1. thermal ALD of Rh on Rh(211) from [RhCl(CO)2]2, then O2, then H2, doses: 10 Pa for 2 s then 100 Pa for 10 s then 100 Pa for 10 s, with 5 s purges: a mean-field microkinetic model on RPBE//rev-vdW-DF2 (worse than guessing on published processes) (remark: this model missed its lab check; every site acts as a step edge in the model; the model has no sink for the precursor's carbon, so any that stays limits growth; unlimited, CVD-like growth from an endless supply of gas; the outcome rests on a by-product's vapour pressure, which is very unsure) net number of Rh atoms deposited per unit area per cycle at 400 °C 25000 atoms/nm²